Computed values

According to r²SCAN, a Si dangling bond backed by two O and one Si near the SiO₂/Si(001) interface (model 2) (0.9 Å into the amorphous SiO2 from interface 1, total charge 0, reaction: Si• + HF → Si-F + H) (remark: one path at one site in one model; a route with other bond changes is lower; the released atom ends up bonded, not free; an end point may not be fully relaxed; more than one step, with one saddle converged; not checked against measurements) has a barrier for the forward reaction of 0.92 eV. At the HISS level, a Si dangling bond (backed by two Si and one Ge, a centre of the Pb family) near the interface of SiO₂ on Si₀.₇₅Ge₀.₂₅(001) coherently strained to Si (0.9 Å into the Si0.75Ge0.25 from interface 1, total charge 0, reaction: Si-H → bare Si + H on a nearby anion) (remark: one path at one site in one model; the same calculation in HSE06 missed its lab check) shows a barrier for the forward reaction of 2.28 eV, a barrier height for the reverse reaction of 0.13 eV and an EFS − EIS of 2.15 eV. According to HISS, a C dangling bond (backed by three Si) near the interface of SiO2 on the polar faces of 4H-SiC (model 4) (0.8 Å into the 4H-SiC from interface 2, the C face, (000-1), of 4H-SiC against SiO2, total charge 0, reaction: C• + H2 → C-H + H) (remark: one path at one site in one model; the same calculation in HSE06 missed its lab check) has a barrier for the forward reaction of 0.68 eV, a barrier height for the reverse reaction of 0.71 eV and an EFS − EIS of -0.03 eV.